{"compound": "Zn2GeSiN4", "space_group": "I-42m", "method": "GGA-PBEsol", "hole effective mass (harmonic mean over directions) [m_0]": 1.222}
{"compound": "monoclinic silver tetrachloroaurate", "space_group": "C2/m", "method": "r2SCAN+D3(BJ)", "remark": "doubtful", "hole effective mass (harmonic mean over directions) [m_0]": 1.385}
{"compound": "monoclinic Cd1 F4 H2", "space_group": "C2/m", "method": "GGA-PBEsol", "hole effective mass (harmonic mean over directions) [m_0]": 2.471}
{"compound": "rhombohedral Ca1 Cl6 Li2 Pb1", "space_group": "R3", "system": "-1.5% uniaxial strain along [0001]", "method": "GGA-PBEsol", "remark": "doubtful", "hole effective mass (harmonic mean over directions) [m_0]": 2.435}
{"compound": "orthorhombic ordered Li4Sn0.5Si0.5O4", "space_group": "Amm2", "method": "mBJ", "remark": "doubtful", "hole effective mass (harmonic mean over directions) [m_0]": 7.001}
{"compound": "rhombohedral ordered Cd0.5Zn0.5S0.75Se0.25", "space_group": "R3m", "method": "r²SCAN", "hole effective mass (harmonic mean over directions) [m_0]": 0.369}
{"compound": "rhombohedral magnesium selenide", "space_group": "R-3m", "method": "LAK", "hole effective mass (harmonic mean over directions) [m_0]": 0.940}
{"compound": "hexagonal S1 Se1 Sn1 Zn1", "space_group": "P6_3mc", "system": "+1% biaxial strain in the (0001) plane", "method": "rev-vdW-DF2", "hole effective mass (harmonic mean over directions) [m_0]": 0.575, "strain energy per atom [meV atom⁻¹]": 1.206, "half-trace of the in-plane stress tensor (compression negative) [GPa]": 0.799}
{"compound": "NiCo2HfO6", "space_group": "R3", "system": "+2.4% biaxial strain in the (0001) plane, other dimensions held", "method": "GGA-PBEsol", "remark": "doubtful", "hole effective mass (harmonic mean over directions) [m_0]": 4.812, "maximum spin magnetic moment on a single atom [Bohr magnetons]": 1.466, "strain energy per atom [meV atom⁻¹]": 17.52}
{"compound": "rhombohedral Al7 P4 Sb3", "space_group": "R3", "method": "mBJ", "hole effective mass (harmonic mean over directions) [m_0]": 0.396}
{"compound": "C12H14N4O6Zn", "space_group": "P-1", "system": "at 1 GPa", "method": "SG4", "remark": "doubtful", "hole effective mass (harmonic mean over directions) [m_0]": 2.614}
{"compound": "triclinic Br5 Cl1 Cs1 In1 Pb1", "space_group": "P1", "system": "at 1.5 GPa", "method": "GGA-PBEsol", "hole effective mass (harmonic mean over directions) [m_0]": 1.406}
{"compound": "trigonal Li1 Sc1 Se2", "space_group": "P3m1", "method": "r²SCAN", "hole effective mass (harmonic mean over directions) [m_0]": 0.421, "Hill-averaged shear modulus GH [GPa]": 14.06, "VRH-averaged elastic modulus E [GPa]": 38.28, "elastic stiffness c11 [GPa]": 98.06, "elastic stiffness c12 [GPa]": 27.36}
{"compound": "rhombohedral K1 La2 Nb1 O6", "space_group": "R3", "method": "r²SCAN", "remark": "doubtful", "hole effective mass (harmonic mean over directions) [m_0]": 3.125}
{"compound": "monoclinic C7H4Cl2O", "space_group": "P2_1", "system": "+1.5% biaxial strain in the (001) plane", "method": "HSE06+D3", "remark": "doubtful", "hole effective mass (harmonic mean over directions) [m_0]": 3.091}
{"compound": "scheelite-type strontium molybdate", "space_group": "I4_1/a", "system": "at 4 GPa", "method": "r²SCAN", "remark": "doubtful", "hole effective mass (harmonic mean over directions) [m_0]": 2.376}